1. amorphous SiO2 with 4.1 OH per nm², reaction Al(iBu)3 → AlC8H18* + C4H9* (Al(iBu)3 = triisobutylaluminium), 1.45 nm² cell, gas at 10 Pa: transition-state theory on ωB97M-V//r²SCAN+rVV10 (remark: r2SCAN+rVV10 missed its lab check on sticking probabilities; one patch of a glass that a learned potential made; the slab has a lower form; with estimated vibrations) log10 of the rate constant of the reaction from the adsorbed state in s⁻¹ (250 °C) 0.1
2. H interstitial near the amorphous SiO₂/amorphous InGaZnO₄ interface, 1.9 Å into the amorphous InGaZnO4 from interface 2, bonded to 1 O at charge +1, bonded to 1 O at charge -1, Fermi level at the VBM of amorphous InGaZnO4, against H2 molecules: r²SCAN (remark: one site in one model; not checked against measurements) formation energy (charge +1) -2.13 eV